B3LYP run on MgPb2Se3 in P-3m1, +2.4% biaxial strain in the (0001) plane finished: calculated band-gap energy = 1.4 eV
r2SCAN meta-GGA run on Li2O6SiTe in No. 146 finished: hole effective mass mh* harmonically averaged over directions = 3.195 m_0
PBEsol+SOC run on CuCdHgAs2O8 in P1 finished: net magnetic moment μ = 0.1 μB per atom
AM05 run on Al2CaTe4 in No. 66 finished: CBM effective mass = 0.31 m_0